| Formula | Symmetry | Case | Theory | Remark | Result |
|---|---|---|---|---|---|
| single adatom of W on Ta(110) with one quarter of its top-layer sites taken by Sn | - | - | r2SCAN+rVV10 | not checked against measurements; the added element's arrangement is assumed | barrier for exchange with a surface atom 0.984 eV |
| pair of neutral Na and Hg atoms in vacuum | - | pair energy minus the sum of the isolated-atom energies, lowest state found | scalar-relativistic Hartree-Fock | not checked against measurements | interaction energy (0.25 Å apart) 8399.2 eV; interaction energy (0.3 Å apart) 5389.2 eV; interaction energy (0.35 Å apart) 3636.0 eV; interaction energy (0.4 Å apart) 2549.5 eV; interaction energy (0.45 Å apart) 1831.0 eV; interaction energy (0.5 Å apart) 1336.0 eV |
| molybdenum disilicide | I4/mmm | Mo-site Cr (Cr_Mo) | RPBE + defect scattering theory | not checked against measurements; only the initial slope, as a whole at.% may add far less; may not be converged with the cell's size | residual resistivity in the dilute limit (averaged over directions) 1.85 μΩ cm per at.% |
| fourth transition state in the aqueous cleavage of the Si-O bond of SiF3-OSiH3 (a cluster model of SiO2) by H2F3⁻ | - | 3 further explicit waters, etchant at 1 mol/L, associative path; at this point: Si-O breaks | ωB97M-V/SMD//B3LYP-D4 | - | Si-O Wiberg bond order (bond to the leaving group) 0.04; intrinsic atomic orbital charge on the central Si 2.08 e; intrinsic atomic orbital charge on the leaving O -0.89 e |